solid Ru(C11H17)(C7H5F6) (C11H17 has SMILES CCc1c(C)c(C)[c-](C)c1C, C7H5F6 has SMILES C=C(C=C([CH2-])C(F)(F)F)C(F)(F)F), P21 molecular crystal, primitive cell of 2 formula units / r2SCAN-D4//rev-vdW-DF2 (remark: the same calculation in rev-vdW-DF2 missed its lab check on differences between like compounds; melting and decomposition are ignored; this method overstates metal-organics' vapor pressures, on average over tenfold) / vapour pressure at 25 °C expressed as log₁₀(p/Pa) -0.8 / vapour pressure at 75 °C expressed as log₁₀(p/Pa) 1.6 / vapour pressure at 125 °C expressed as log₁₀(p/Pa) 3.4 / vapour pressure at 175 °C expressed as log₁₀(p/Pa) 4.7 / subl. temp. (VP = 1 mmHg) 362 K
solid Re(C5H4I)(CO)3 (C5H4I has SMILES Ic1cc[cH-]c1), P212121 molecular crystal, primitive cell of 4 formula units / r2SCAN+rVV10//rev-vdW-DF2 (remark: the same calculation in rev-vdW-DF2 missed its lab check on differences between like compounds; melting and decomposition are ignored; a very soft mode may overstate the entropy and pressure) / vapour pressure at 25 °C expressed as log₁₀(p/Pa) -1.9 / vapour pressure at 75 °C expressed as log₁₀(p/Pa) 0.7 / vapour pressure at 125 °C expressed as log₁₀(p/Pa) 2.6 / subl. temp. (VP = 1 mmHg) 384 K
solid Mg2(dmamp)2(acac)2, molecular crystal, space group P-1, 1 formula unit per primitive cell / rev-vdW-DF2 (remark: this method missed its lab check on differences between like compounds; melting and decomposition are ignored; this method overstates metal-organics' vapor pressures, on average over tenfold; this functional's sublimation energies depend on the pseudopotentials) / vapour pressure at 100 °C expressed as log₁₀(p/Pa) -0.7 / vapour pressure at 150 °C expressed as log₁₀(p/Pa) 1.7
solid Cu2(C14H25N2O)2 (C14H25N2O has SMILES COC(=NC1CCCCC1)[N-]C1CCCCC1), crystalline molecular solid, P21/c symmetry, primitive-cell Z = 2 / rev-vdW-DF2 (remark: this method missed its lab check on differences between like compounds; melting and decomposition are ignored; this method overstates metal-organics' vapor pressures, on average over tenfold; a very soft mode may overstate the entropy and pressure; this functional's sublimation energies depend on the pseudopotentials) / vapour pressure at 225 °C expressed as log₁₀(p/Pa) 0.4 / vapour pressure at 275 °C expressed as log₁₀(p/Pa) 2.3